{"formula": "Sn2PbSi", "sg": "R3m, No. 160", "case": "+2% uniaxial strain along [0001], other dimensions held", "xc": "r²SCAN", "mean nearest-neighbour (NN) spacing [Å]": 2.707, "min. Pb–1NN distance [Å]": 2.755, "maximum distance from Pb to its first-shell neighbors [Å]": 2.962}
{"formula": "alpha-Sr3P2O8", "sg": "R-3m, No. 166", "case": "+0.8% biaxial strain in the (0001) plane", "xc": "PBE0@PBE", "calculated VBM–CBM gap [eV]": 8.5}
{"formula": "Sr2ZrSnO6", "sg": "I4/m, No. 87", "case": "-2.4% biaxial strain in the (100) plane, other dimensions held", "xc": "GGA-PBEsol", "mean in-plane stress (negative in compression) [GPa]": -10.68}
{"formula": "Hf4Zr3Sn", "sg": "Pmm2", "case": "-1.5% uniaxial strain along [010], other dimensions held", "xc": "GGA-PBEsol", "mean nearest-neighbour (NN) spacing [Å]": 3.051, "min. Hf–1NN distance [Å]": 3.022, "maximum distance from Hf to its first-shell neighbors [Å]": 3.192}
{"formula": "ZnGeI6", "case": "sheet", "xc": "GGA-PBEsol", "IP [eV]": 6.0}
{"formula": "ordered GaTe0.75Se0.25", "sg": "P3m1, No. 156", "case": "+3% uniaxial strain along [0001], other dimensions held", "xc": "HSE06@PBE", "calculated VBM–CBM gap [eV]": 1.1}
{"formula": "ordered Ba0.5Sr0.5HfO3", "sg": "Amm2, No. 38", "xc": "GGA-PBEsol", "conduction-band effective mass [m0]": 0.47}
{"formula": "In4P3As", "sg": "Cm", "case": "+1.5% biaxial strain in the (001) plane", "xc": "HSE06@PBE", "calculated VBM–CBM gap [eV]": 0.8}
{"formula": "SiGe3", "sg": "P-4m2", "case": "-1% biaxial strain in the (001) plane", "xc": "GGA-PBEsol", "lattice parameter a [Å]": 3.927, "lattice parameter c [Å]": 5.637, "mass density [g cm⁻³]": 4.699, "mean nearest-neighbour (NN) spacing [Å]": 2.407, "min. Ge–1NN distance [Å]": 2.398, "maximum distance from Ge to its first-shell neighbors [Å]": 2.436}
{"formula": "Bi3AsSe3Te3", "sg": "R3m", "xc": "PBE+D3(BJ)", "V/N [A^3/atom]": 29}
{"formula": "W4Mo3N7", "sg": "P-6m2, No. 187", "case": "P-6m2 order with 14% unlike pairs", "xc": "GGA-PBE", "DOS within ~0.4 eV of EF [states/eV per atom]": 0.537}
{"formula": "RbLaHf2O6", "sg": "P4/mmm, No. 123", "xc": "WC", "V/N [A^3/atom]": 14}